DFT results

TiTaNbC3 (space group P-3m1, trigonal), pressure: 4 GPa by LDA => density of states within about 0.4 eV of the Fermi level 0.310 states/eV per atom
Pt4Au3Ag2Sn3 (space group P-3m1, trigonal), pressure: 3 GPa by optB88-vdW => density of states within about 0.4 eV of the Fermi level 0.392 states/eV per atom
V3WSi8 (space group Immm, orthorhombic) by PBEsol => density of states within about 0.4 eV of the Fermi level 0.379 states/eV per atom
Hf3Ti5N8 (space group P4mm) by r²SCAN => density of states within about 0.4 eV of the Fermi level 0.399 states/eV per atom
MgHf2Ti (space group Pmm2, orthorhombic) by PBE => density of states within about 0.4 eV of the Fermi level 1.144 states/eV per atom
Ti7NbC4 (space group R3m) by AM05 => density of states within about 0.4 eV of the Fermi level 0.564 states/eV per atom
MoReS2Te2 (space group Imm2, orthorhombic) by WC => density of states within about 0.4 eV of the Fermi level 0.426 states/eV per atom
HfMo2TiO8 (space group Pm), at 8 GPa by r²SCAN => density of states within about 0.4 eV of the Fermi level 0.361 states/eV per atom
Nb2Ti3W3N8 (space group P3m1, trigonal), (0001) biaxial strain, ε = +2% by r²SCAN => density of states within about 0.4 eV of the Fermi level 0.335 states/eV per atom, energy relative to the unstrained cell 17.68 meV/atom, mean in-plane stress, positive in tension 13.79 GPa
Sr3Zr2RuO9 (space group P4/mmm, tetragonal) by PBEsol => density of states within about 0.4 eV of the Fermi level 0.224 states/eV per atom, spin polarisation near the Fermi level -10.66 %, largest spin moment on one atom 0.976 μB
AuMnS2 (space group R-3m, rhombohedral) by r²SCAN => density of states within about 0.4 eV of the Fermi level 0.309 states/eV per atom, largest spin moment on one atom 2.173 μB
VNbN2 (space group P3m1), at 10 GPa by BLYP => density of states within about 0.4 eV of the Fermi level 0.629 states/eV per atom